Crystal, System, Method, Remark, Result
N substituting for Si at the NiSi2(001)/Si(001) interface, 1.69·10¹⁴ at./cm², r2SCAN, another sort of site lies lower; a nearly equal site gives another shift; an idealized interface; this method failed its lab check, energy change on moving the impurity from bulk silicon to the interface -0.59 eV; energy of segregation to the interface from within NiSi2 -1.13 eV; transfer energy from bulk Si to bulk NiSi2 0.54 eV; change in n-type Schottky barrier height (doped − undoped) 0.07 eV
Ni3Ga on amorphous ZrO2, -, r2SCAN, a learned potential made the glass, work function of the metal surface exposed by separating the interface 4.361 eV; rigid work of separation 1.503 J/m^2
Pm-3m NiAl(111) on P21/m Zn3Mo2O9(001), -, r2SCAN+rVV10, this method failed a lab check: work of separation, ideal work of separation (W_sep) 2.07 J/m^2
"Ga2AsP(112) [P-4m2] [zincblende (110)] on ZnSiAs2(110) [I-42d], fit 2", -, r2SCAN+rVV10, not checked against measurements, valence band step from ZnSiAs2 to Ga2AsP -0.07 eV; conduction band step from ZnSiAs2 to Ga2AsP 0.00 eV
Mo2GaC(0001) [P6_3/mmc]/Cu2GeSe3(010) [Cc] interface, -, r2SCAN+rVV10, -, shortest nearest-neighbor distance across the interface 2.50 Å; dipole-induced potential shift at the interface 0.18 eV
NiAs(10-10) [P6_3/mmc]/Ag(111) [Fm-3m] interface, -, r2SCAN+rVV10, -, ideal work of separation (W_sep) 1.71 J/m^2; shortest nearest-neighbor distance across the interface 2.56 Å; Φ(NiAs) − Φ(Ag) 0.48 eV
Pnma ZrPtGe(001) on I41md NbP(101), -, r2SCAN+rVV10, -, ideal work of separation (W_sep) 3.19 J/m^2; shortest nearest-neighbor distance across the interface 2.33 Å; Φ(ZrPtGe) − Φ(NbP) 0.00 eV
BiO2(111) [C2/c]/TlSbTe2(0001) [R-3m] interface, -, r2SCAN+rVV10, -, ideal work of separation (W_sep) 0.67 J/m^2; shortest nearest-neighbor distance across the interface 2.16 Å; dipole-induced potential shift at the interface 2.17 eV
MgGeP2(110) [I-42d] on AgGaSe2(110) [I-42d], -, HSE06, not checked against measurements, valence band step from AgGaSe2 to MgGeP2 -0.13 eV; conduction band step from AgGaSe2 to MgGeP2 0.56 eV
bilayer with WSi2N4 on top of TiNBr, -, r2SCAN+rVV10 with HSE06 band edges, "unreliable, as it has next to no gap; this method failed a lab check: barrier for holes", valence band step from WSi2N4 to TiNBr -0.818 eV
ZrSi2 on 3C-SiC(110), -, r2SCAN, -, specific interface energy γi 2.13 J/m^2
P63/mmc Ti3Al(20-21) on P-4m2 Si3Ge(110) [diamond structure (100)], -, r2SCAN+rVV10 with HSE06 band edges, this method failed a lab check: a barrier's change between two metals on one substrate, Schottky barrier height for electrons 0.37 eV; Schottky barrier height for holes 0.46 eV
CuAu3(110) [Pm-3m]/YInO3(11-20) [P6_3cm] interface, -, r2SCAN+rVV10, -, shortest nearest-neighbor distance across the interface 1.96 Å; dipole-induced potential shift at the interface 0.95 eV
TaSb2(10-1) [C2/m]/Ta2Se3(10-1) [P2_1/m] interface, -, r2SCAN+rVV10, -, ideal work of separation (W_sep) 0.39 J/m^2; shortest nearest-neighbor distance across the interface 3.24 Å; Φ(TaSb2) − Φ(Ta2Se3) 0.28 eV
Cr(110) [Im-3m]/HfO2(100) [P4_2/nmc] interface, -, r2SCAN+rVV10, -, shortest nearest-neighbor distance across the interface 2.07 Å; dipole-induced potential shift at the interface 2.80 eV
Sb(01-12)/1L-GaTe, -, r2SCAN+rVV10, -, unrelaxed W_sep 0.280 J/m^2; equilibrium interlayer distance deq 3.591 Å; work function Φ of the contact 4.295 eV; vacuum-level shift ΔE_vac upon sheet adsorption -0.062 eV